When rock-salt PbPo is calculated with HSE06 with spin-orbit coupling, the SOC-included electronic gap at the HSE06 level is 0.00 eV, the signed inversion gap at the HSE06 level (positive if normal, negative if inverted) is -0.51 eV and the HSE06 topologically non-trivial gap is 0.00 eV.